Zn<sub>2</sub>Cd<sub>2</sub>Ac [I4/mmm, No. 139] | r2SCAN | modulus of rigidity 24.1 GPa | E 64 GPa
RhCrMgO<sub>4</sub> [Imma, No. 74] | r2SCAN+U | modulus of rigidity 64 GPa | E 171 GPa
Th<sub>3</sub>Al<sub>2</sub>Be<sub>3</sub>O<sub>12</sub> [Ia-3d, No. 230] | r2SCAN | modulus of rigidity 111 GPa | E 279 GPa
Cd<sub>2</sub>MgS<sub>3</sub> [Cmc2<sub>1</sub>, No. 36] | r2SCAN | modulus of rigidity 18 GPa | E 49 GPa
Co<sub>2</sub>P [Fm-3m, No. 225] | r2SCAN | modulus of rigidity 125 GPa | E 320 GPa
Mo<sub>2</sub>Al<sub>2</sub>BiSmO<sub>12</sub> [Pc, No. 7] | r2SCAN+U | modulus of rigidity 95 GPa | E 234 GPa
Be<sub>4</sub>Co<sub>3</sub>B<sub>2</sub> [P-62m, No. 189] | r2SCAN | modulus of rigidity 140 GPa | E 349 GPa
CuPtO2 [Pmna] | r2SCAN+U | modulus of rigidity 49 GPa | E 134 GPa
AlYB<sub>4</sub> [Cmmm, No. 65] | r2SCAN | modulus of rigidity 159 GPa | E 368 GPa
In<sub>3</sub>MgN<sub>4</sub> [P-43m, No. 215] | r2SCAN+rVV10 | modulus of rigidity 38 GPa | E 103 GPa
NaCuSi6As6 [P2/m] | r2SCAN | modulus of rigidity 22 GPa | E 53 GPa
TaHfGeAs<sub>3</sub> [Pmm2, No. 25] | PBEsol | modulus of rigidity 68 GPa | E 175 GPa
Sb<sub>2</sub>P<sub>3</sub>N<sub>7</sub> [C2/c, No. 15] | r2SCAN | modulus of rigidity 83.2 GPa | E 204 GPa
In<sub>2</sub>SrO<sub>4</sub> [Cmcm, No. 63] | r2SCAN | modulus of rigidity 67 GPa | E 175 GPa
MnCs<sub>2</sub>O<sub>4</sub> [Pnma, No. 62] | r2SCAN+U | modulus of rigidity 12 GPa | E 32 GPa
GaRu<sub>2</sub>Ge [Fm-3m, No. 225] | r2SCAN+rVV10 | modulus of rigidity 93 GPa | E 246 GPa
InMg<sub>2</sub> [P-62m, No. 189] | r2SCAN | modulus of rigidity 18 GPa | E 47 GPa
ZnTe<sub>2</sub> [Pa-3, No. 205] | r2SCAN+rVV10 | modulus of rigidity 21 GPa | E 56 GPa
HfGe [Cmcm, No. 63] | r2SCAN | modulus of rigidity 67 GPa | E 172 GPa
CsBaVO4 [#62] | r2SCAN | modulus of rigidity 15 GPa | E 42 GPa
HfN [P6<sub>3</sub>/mmc, No. 194] | r2SCAN | modulus of rigidity 190 GPa | E 463 GPa [experiment: HfN (Fm-3m): Young's modulus 420 GPa (ceramic, 298 K, 5% porosity); HfN (rock salt, Fm-3m): shear modulus 174 GPa]
CsSrSbO3 [P213] | r2SCAN | modulus of rigidity 11 GPa | E 29 GPa
TiLi<sub>2</sub>S<sub>3</sub> [R-3, No. 148] | r2SCAN | modulus of rigidity 40 GPa | E 97 GPa
Mo<sub>3</sub>Zn<sub>2</sub>O<sub>8</sub> [P6<sub>3</sub>mc, No. 186] | r2SCAN | modulus of rigidity 75 GPa | E 198 GPa